First-principles data

According to rev-vdW-DF2, Al(hfac) adsorbed on Ir(111) (hfac: hexafluoroacetylacetonate) has a length of the longest C-F bond within the adsorbed species of 1.37 Å.